Experimentally, unstrained Ga2O3 (β, C2/m) has a band gap of 4.8 eV (298 K). With DFT-HSE06, we obtain for beta-Ga2O3 (C2/m, monoclinic) (biaxially strained by +3% in the (010) plane) a calculated band gap of 3.8 eV. With TASK, we obtain for ordered Ga0.25Al0.75P0.5As0.5 (Pmm2, orthorhombic) a calculated band gap of 2.4 eV. With rVV10, we obtain for 1T-VS2 (P-3m1) (+2.25% shear strain between [11-20] and [0001]) a calculated band gap of 0.0 eV. With DFT (LDA), we obtain for TiPtCu2 (I4/mmm, tetragonal) a calculated band gap of 0.0 eV. Calculations on RhNiCuAl3 (Amm2, orthorhombic) with HSEsol yield a calculated band gap of 0.0 eV. With HSEsol, we obtain for In2BiSbSe4 (P2/m, monoclinic) (biaxially strained by +1.6% in the (001) plane) a calculated band gap of 0.0 eV. Calculations on ordered Mg0.6Zn0.4S0.2Te0.8 (Cm, monoclinic) (keeping the Cd3Zn2STe4 lattice) with GW (G0W0@r²SCAN) yield a calculated band gap of 3.0 eV. Calculations on TiIrCoAl (F-43m, cubic) (keeping the HfIrCoAl lattice) with MN12-SX yield a calculated band gap of 0.0 eV.